{"formula": "InGaZnO4 in the amorphous phase", "case": "O atom (bonded to 1 In, 2 Ga and 1 Zn; 2.68 Å from the defect) at an O vacancy holding one H (charge +1; as H on metal; the missing O was bonded to 1 In, 1 Ga and 1 Zn; nearest metals Zn at 2.0 Å, Ga at 2.0 Å, In at 2.5 Å, Ga at 2.7 Å and Ga at 3.1 Å)", "xc": "LAK on r2SCAN geometries", "remark": "such values missed their lab check; a learned potential made the glass", "¹⁷O quadrupolar coupling constant C_Q [MHz]": -1.60}